DFT results

When Al_Se in free-standing monolayer 1T-PtSe<sub>2</sub> is calculated with rev-vdW-DF2, the equilibrium charge state at midgap is 0.00 e.
We ran rev-vdW-DF2 with HSE06 band edges on a substitutional Ce impurity at the W site (Ce<sub>W</sub>) in 2H-tungsten disulfide (atoms exchanged with reservoirs of the pure elements) (remark: not checked against measurements) and found that its thermodynamically stable charge state at E<sub>F</sub> = E<sub>VBM</sub> + E<sub>g</sub>/2 is -2 e.
We ran HSE06 on gallium adatom on a free-standing trigonal-prismatic (2H) WSe<sub>2</sub> monolayer and found that its equilibrium charge state at midgap is 1 e, its maximum stable defect charge q<sub>max</sub> is 1 e and its most negative thermodynamically stable charge is 0.00 e.
We ran rev-vdW-DF2 on NH2 on Te's site in free-standing monolayer 2H-MoTe2 and found that its equilibrium charge state at midgap is 1 e.